DFT results

AgBC4N4 (space group P-43m), -0.8% biaxial strain in the (001) plane by r²SCAN => median energy of optical transitions 8.192 eV, E_strained − E_unstrained 0.028 meV atom⁻¹, mean in-plane stress σ∥ (positive = tensile) -0.049 GPa